Calculated properties

gallium aluminum phosphide GaAlP2 (space group P-4m2, no. 115), (100)-oriented surface, 17.3 Å film
functional: DFT (LDA)
ionization potential (IP): 5.63 eV

scandium aluminum nitride ScAlN2 (space group P3m1, no. 156), (11-20)-oriented surface, 8.3 Å film
functional: DFT-PBE
ionization potential (IP): 4.09 eV

MgZn3O4 (space group R3m), (11-20) surface, 6.5 Å film
functional: HSEsol
ionization potential (IP): 6.98 eV

GaPO4 (space group I-4, no. 82), (100)-oriented surface, 9.9 Å film
functional: DFT-PBEsol
ionization potential (IP): 8.52 eV

wurtzite AlP, (10-10)-oriented surface, 13.5 Å film
functional: vdW-DF-cx
ionization potential (IP): 5.76 eV

copper sulfide Cu2S, (001) surface slab, about 8 Å thick, with Li for the outermost Cu
functional: DFT-HSE06
ionization potential (IP): 3.75 eV

indium gallium antimonide InGa4Sb5 (space group R3m, no. 160), (11-20)-oriented surface, 4.4 Å film
functional: DFT-PBEsol
ionization potential (IP): 4.83 eV

B3As2Sb (space group Imm2), (100) surface, 6.9 Å film
functional: HSE06@PBE
ionization potential (IP): 5.47 eV

ytterbium telluride YbTe, (001) surface slab, about 12 Å thick, with Pb for the outermost Yb
functional: DFT-r2SCAN
remark: 4f levels left out
ionization potential (IP): 4.27 eV

Nb2SeS3Br4 (space group Cm), sheet, 3 layers
functional: optB88-vdW
ionization potential (IP): 5.64 eV

BeSnP2, (110) film, about 10 Å thick (on the ordered crystal's own axes)
functional: HSE06@PBE
ionization potential (IP): 5.61 eV

α-GeTe, (11-20)-oriented surface, 12.5 Å film
functional: DFT-PBEsol
ionization potential (IP): 4.68 eV